Computed values

Task: estimate the r²SCAN result for PtRhSr2Si2 (P-4m2, tetragonal).
Answer: formation energy from the elements -0.83 eV per atom

Q: What does GGA-PBEsol give for Zn3P2O8 (P-1, triclinic)?
A: The formation energy from the elements is -1.97 eV per atom.
Measurements on Zn3P2O8 (phase not stated) find a formation enthalpy of -2892 kJ/mol (298 K).